DFT results

amorphous SiO2 with 4.1 OH per nm², reaction [C2H5O]* + MoCl5 → Cl* + [C2H5O]MoCl4 at a full inhibitor layer of ethanol (bound by EtOH + OH* → C2H5O* + H2O; 3.4 per nm²), 1.45 nm² cell, gas at 10 Pa
functional: transition-state theory on optB88-vdW//r²SCAN+rVV10
remark: not checked against measurements; one patch of a glass that a learned potential made; the slab has a lower form; with estimated vibrations
log10 of net reaction events per site per second at 250 °C, disregarding competing reactions: -4.5
log10 of net reaction events per site per second at 400 °C, disregarding competing reactions: -3.9
log10 of net reaction events per site per second at 550 °C, disregarding competing reactions: -3.4

bare (0001) face of ruthenium, reaction AlH3(NMe3) → AlH2(NMe3)* + H* (AlH3(NMe3) = trihydrido(trimethylamine)aluminium) at a full inhibitor layer of aniline (bound by aniline → C6H6N* + ½ H2; 1.9 per nm²), less one molecule per cell,, supercell area 1.57 nm², p_gas = 10 Pa
functional: transition-state theory on rev-vdW-DF2//r²SCAN+rVV10
remark: not checked against measurements; assumes that the H is carried off; with estimated vibrations
log10 of net reaction events per site per second at 150 °C, disregarding competing reactions: 4.4
log10 of net reaction events per site per second at 250 °C, disregarding competing reactions: 4.4
log10 of net reaction events per site per second at 350 °C, disregarding competing reactions: 4.3

amorphous Al2O3 with 7.2 OH/nm², reaction Mo(cht)(CO)3 → Mo(cht)(CO)2* + CO (Mo(cht)(CO)3 = tricarbonyl(cycloheptatriene)molybdenum) at a full inhibitor layer of aniline (bound by aniline + OH* → C6H6N* + H2O; 4.5 per nm²), supercell area 1.11 nm², p_gas = 10 Pa
functional: transition-state theory on r²SCAN+rVV10
remark: not checked against measurements; a structure isn't fully relaxed; from a constrained structure, not a true saddle; one patch of a glass that a learned potential made; other bonds change too; the final products' energy is unknown; the slab has a lower form; with estimated vibrations
log10 of net reaction events per site per second at 150 °C, disregarding competing reactions: -96.4
log10 of net reaction events per site per second at 250 °C, disregarding competing reactions: -78.4
log10 of net reaction events per site per second at 350 °C, disregarding competing reactions: -66.2

amorphous Si3N4 film surface with NH2 and NH site densities of 4.3 and 4.3 nm⁻², respectively, reaction N-H* + Ru(EtCp)2 → N-Ru(EtCp)* + EtCpH (Ru(EtCp)2 = bis(ethylcyclopentadienyl)ruthenium) at a full inhibitor layer of butylamine (bound by BuNH2 → C4H11N*; 1.7 per nm²), less one molecule per cell,, supercell area 1.16 nm², p_gas = 10 Pa
functional: transition-state theory on rev-vdW-DF2//r²SCAN+rVV10
remark: not checked against measurements; an unconfirmed saddle; its edge-sharing tetrahedra may be unusually reactive; one patch of a glass that a learned potential made; the separated products may be too high; the slab has a lower form; with estimated vibrations
log10 of net reaction events per site per second at 150 °C, disregarding competing reactions: -20.9
log10 of net reaction events per site per second at 250 °C, disregarding competing reactions: -17.2
log10 of net reaction events per site per second at 350 °C, disregarding competing reactions: -14.6

bare (110) face of tungsten, reaction MoCl5 → MoCl4* + Cl* at a full inhibitor layer of pentanenitrile (bound by BuCN → C5H8N* + ½ H2; 2.7 per nm²), less one molecule per cell,, supercell area 1.48 nm², p_gas = 10 Pa
functional: transition-state theory on rev-vdW-DF2//r²SCAN+rVV10
remark: not checked against measurements; from a constrained structure, not a true saddle; its electronic state is in doubt; other bonds change too; with estimated vibrations
log10 of net reaction events per site per second at 250 °C, disregarding competing reactions: 4.1
log10 of net reaction events per site per second at 400 °C, disregarding competing reactions: 4.1
log10 of net reaction events per site per second at 550 °C, disregarding competing reactions: 4.0